- (2×1) dimer reconstruction of silicon (100) bearing one chemisorbed hydrogen atom on each dimer atom, reaction Si-H* + Al2Me6 → Si-Al2Me5* + CH4 (ligand exchange on a hydrogen-ended surface), 1.18 nm² cell: r2SCAN+rVV10 saddle-point distance R(H···C) of the bond formed in the reaction 1.36 Å, saddle-point distance R(Al···Si) of the bond formed in the reaction 3.04 Å, TS bond length of the scissile Si-H bond 1.99 Å, TS bond length of the scissile Al-C bond 2.15 Å, lower limit of the transition-state imaginary vibrational frequency 978 cm-1
- hydroxylated ZrO2(001) of the monoclinic phase, with 7.5 bridging OH groups per nm², reaction O-AlMeCl* + H2O → O-AlCl(OH)* + CH4 (co-reactant's ligand exchange; following O-H* + AlMe2Cl → O-AlMeCl* + CH4; the grafted Al is bonded to two O and one OH of the surface), 1.07 nm² cell: r2SCAN+rVV10 saddle-point distance R(H···C) of the bond formed in the reaction 1.51 Å, saddle-point distance R(Al···O) of the bond formed in the reaction 1.94 Å, TS bond length of the scissile O-H bond 1.16 Å, TS bond length of the scissile Al-C bond 2.20 Å, lower limit of the transition-state imaginary vibrational frequency 905 cm-1
- hydroxylated monoclinic HfO2(001), with 7.6 bridging OH per nm², reaction O-H* + O-ZnEt* → (O)2Zn* + C2H6 (later ligand exchange; following O-H* + ZnEt2 → O-ZnEt* + C2H6; the grafted Zn is bonded to two O and one OH of the surface), 1.06 nm² cell: r2SCAN+rVV10 saddle-point distance R(H···C) of the bond formed in the reaction 1.40 Å, TS bond length of the scissile O-H bond 1.30 Å, TS bond length of the scissile Zn-C bond 2.11 Å, lower limit of the transition-state imaginary vibrational frequency 1364 cm-1